Simulation summary

Ba4CuGaN4(100) surface in Cmmm was studied in r²SCAN+rVV10, where its γ_surf equals 0.5 J m-2.
Within r2SCAN, the (100) surface of Ta3MnFe8Al4 in Pm-3m is found to have a γ_surf of 2.5 J m-2.
La2SbTe3(111) surface in P-4m2 was studied in r²SCAN+rVV10, where its γ_surf equals 0.7 J m-2.
Within r2SCAN, Pd7Zn8(001) surface in Immm is found to have a γ_surf of 1.1 J m-2.
Within r2SCAN, the (001) surface of BaPbTi2O6 in I4mm (remark: may be polar) is found to have a γ_surf of 0.9 J m-2.
The (100) surface of Sn3Te2Se in Pnma was studied in r²SCAN+rVV10, where its γ_surf equals 0.2 J m-2.
Within r2SCAN, the (01-18) surface of Ti4SiC3 in R-3m is found to have a γ_surf of 2.0 J m-2.
Within r²SCAN+rVV10, BiIn2S4(100) surface in P4/nnc is found to have a γ_surf of 0.4 J m-2.
Within r2SCAN, Tl2SnCl6(110) surface in Fm-3m is found to have a γ_surf of 0.1 J m-2.
Within r2SCAN, Nb5TcNi2B6(100) surface in Cm (no spin) is found to have a γ_surf of 3.1 J m-2.
Within r2SCAN, MgHg2(102) surface in P4/nmm is found to have a γ_surf of 0.5 J m-2.
Within r²SCAN+rVV10, the (001) surface of Ge3SiS8 in P-4 is found to have a γ_surf of 0.7 J m-2.